DFT results

Task: estimate the GFN1-xTB (tight binding) result for trigonal Mo1 S2 Se2 W1 (space group P3m1).
Answer: direction-averaged hole mass m_h (harmonic mean) 0.697 m₀

Task: estimate the DFT (LDA) result for orthorhombic Al3 As2 Sb1 (space group Imm2) (remark: doubtful).
Answer: direction-averaged hole mass m_h (harmonic mean) 0.198 m₀

Q: What does DFT-PBE give for cubic BaTiO₃ (+3% biaxial strain in the (001) plane) (remark: doubtful)?
A: The direction-averaged hole mass m_h (harmonic mean) is 1.233 m₀.

Q: What does mBJ give for monoclinic Al3 O6 Sc1 (space group Cm) (+3.6% biaxial strain in the (100) plane)?
A: The direction-averaged hole mass m_h (harmonic mean) is 5.491 m₀.

Q: What does DFT (LDA) give for tetragonal LiYO₂ (remark: doubtful)?
A: The direction-averaged hole mass m_h (harmonic mean) is 0.916 m₀.

Q: What does DFT (LDA) give for PbF2 (space group Fm-3m) (at 2.5 GPa) (remark: doubtful)?
A: The direction-averaged hole mass m_h (harmonic mean) is 4.523 m₀.

Q: What does PBE+D3(BJ) give for rhombohedral ordered GaSe₀.₅S₀.₅ (space group R3m) (+2.25% shear strain between [1-100] and [0001])?
A: The direction-averaged hole mass m_h (harmonic mean) is 0.308 m₀, the strain-induced change in total energy is 0.409 meV atom⁻¹ and the shear stress τ is 0.264 GPa.

Task: estimate the DFT (LDA) result for K2HfF6 (space group C2/c) (remark: doubtful).
Answer: direction-averaged hole mass m_h (harmonic mean) 6.189 m₀

Task: estimate the DFT-PBE result for tetragonal ordered Hf₀.₂₅Zr₀.₇₅O₂ (space group P4̄2m) (-3% biaxial strain in the (110) plane, other dimensions held) (remark: doubtful).
Answer: direction-averaged hole mass m_h (harmonic mean) 1.084 m₀

Q: What does DFT-r2SCAN give for orthorhombic Ga1 O4 P1 (space group Pnma) (on the lattice of InPO4) (remark: doubtful)?
A: The direction-averaged hole mass m_h (harmonic mean) is 2.438 m₀.

Task: estimate the DFT-PBE result for SrScZnTaO6 (space group F-43m) (remark: doubtful).
Answer: direction-averaged hole mass m_h (harmonic mean) 0.709 m₀

Q: What does TPSS give for MgO (space group Fm-3m)?
A: The direction-averaged hole mass m_h (harmonic mean) is 0.874 m₀.